Computed values

[r²SCAN] barium bismuth oxide (Ba7Bi8O24) [Pm-3m]: magnetic moment = 0.00 Bohr magnetons per atom